According to HSE06, TlCoCl3 (P63/mmc) (-2.4% biaxial strain in the (10-10) plane) has a magnetic moment of 0.60 μB/atom.

According to r2SCAN, Nb$_{3}$Co$_{4}$Zn (R$\bar{3}$m, no. 166) has a magnetic moment of 0.63 μB/atom.

At the r2SCAN level, NaFeO$_{3}$ (R$\bar{3}$, no. 148) shows a magnetic moment of 0.00 μB/atom.

At the LDA level, CoPtNi2 (P4/mmm) shows a magnetic moment of 0.82 μB/atom.

According to HSE12s, W$_{5}$Fe (P4/mmm, no. 123) has a magnetic moment of 0.43 μB/atom.

According to r2SCAN, IrNi5 (Cmmm) (-0.75% biaxial strain in the (010) plane) has a magnetic moment of 0.78 μB/atom.

According to r2SCAN, Ti$_{2}$FeIr$_{2}$PdAl$_{2}$ (P$\bar{4}$m2, no. 115) ((001) plane strained biaxially by +2%) has a magnetic moment of 0.09 μB/atom.

According to r2SCAN-L, W$_{4}$TiC$_{5}$ (P$\bar{6}$m2, no. 187) has a magnetic moment of 0.06 μB/atom.

At the LDA level, rhombohedral Ba2LaRuO6 (No. 148) ((0001) plane strained biaxially by -1.5%) (remark: not the ground state) shows a magnetic moment of 0.29 μB/atom.

According to r2SCAN+rVV10, NbVMn$_{2}$ (Fm$\bar{3}$m, no. 225) (lattice fixed to that of NbVMo$_{2}$) (remark: doubtful: the run may have ended in a false, metastable or unconverged electronic or spin state) has a magnetic moment of 1.69 μB/atom.

At the PBEsol+SOC level, MnFe2Co3 (P4/mmm) shows a magnetic moment of 2.29 μB/atom.

At the PBEsol+U level, DyVO$_{4}$ (I4$_{1}$/amd, no. 141) shows a magnetic moment of 0.83 μB/atom.

At the HSE06 level, MnGa$_{2}$In$_{6}$ (P$\bar{6}$2m, no. 189) shows a magnetic moment of 0.45 μB/atom.

According to PBEsol, Ba$_{2}$MnZn$_{2}$As$_{2}$O$_{2}$ (I4/mmm, no. 139) ((001) plane strained biaxially by -1%) has a magnetic moment of 0.49 μB/atom.

According to r2SCAN, PtNi$_{2}$Zn (I$\bar{4}$m2, no. 119) has a magnetic moment of 0.38 μB/atom.

According to PBEsol, BaMnSn (P4/nmm, no. 129) has a magnetic moment of 0.00 μB/atom.

According to HSE12, Fe$_{2}$Co (P$\bar{3}$m1, no. 164) has a magnetic moment of 2.67 μB/atom.

At the PBEsol level, CuBi$_{2}$F$_{8}$ (C2/m, no. 12) shows a magnetic moment of 0.09 μB/atom.

At the LDA+SOC level, Mo3Co (Pm-3n) (on the lattice of Mo3Al) shows a magnetic moment of 0.30 μB/atom.

According to HSE06, MoZnInF$_{6}$ (P312, no. 149) has a magnetic moment of 0.33 μB/atom.

According to rSCAN, full-Heusler CrCo$_{2}$Al has a magnetic moment of 0.75 μB/atom. As measured, it has a saturation moment per atom of 0.388 μB (ground state).

At the r2SCAN level, FePt2 (C2/m) shows a magnetic moment of 1.30 μB/atom.

According to rev-vdW-DF2, alpha′-CoFe ((110) plane strained biaxially by +2.4%) has a magnetic moment of 2.25 μB/atom. As measured, unstrained CoFe (Pm-3m) has a saturation moment per atom of 2.5 μB (0 K).

According to PBEsol+SOC, CoIn (Pm-3m) (on the lattice of RhIn) has a magnetic moment of 0.27 μB/atom.